Computed values

Formula; Symmetry; Case; Functional; Remark; Calculated band gap [eV]; experiment
orthorhombic AlNi2Mn; Cmmm, orthorhombic; keeping the MnPt2Al lattice; EV93; -; 0.00; -
monoclinic InNbO4 (indium niobate); P2/c, monoclinic; -; HSE; -; 4.87; -
tetragonal Pd2Ni2SbAs; P4mm, tetragonal; -; vdW-DF-cx; -; 0.00; -
B2ClBr5; Pm; -; evGW0@r²SCAN; -; 7.27; -
orthorhombic TiAg2BeTe4; Ama2, orthorhombic; -; GGA-PBEsol; -; 0.32; -
orthorhombic ordered GeSe0.25Te0.75; Pmc21, orthorhombic; -1.5% (001) biaxial strain; HSE03; -; 0.36; -
cubic ScP (scandium phosphide); Fm-3m, cubic; keeping the GaP lattice; HSE12s; -; 0.00; unstrained ScP (Fm-3m): band gap 1.1 eV (p to d gap)
trigonal Rh2CaBa3O8; P-3m1, trigonal; -; MS-PBEl; -; 0.36; -
monoclinic Yb3K2RbS6; C2/m, monoclinic; -; HSE12; doubtful: a missing or small moment may come from starting with too little spin, or none; 0.00; -
orthorhombic AuNi2La2; Cmmm, orthorhombic; -; GAM; -; 0.00; -
tetragonal Na2CsSbSe4; I-42m, tetragonal; +1.6% strain applied along the [100] axis; DD-r²SCANH; -; 3.44; -
hexagonal Cd3Ag3Mg2; P-6m2, hexagonal; -0.8% strain applied along the [1-100] axis; GGA-PBEsol; -; 0.00; -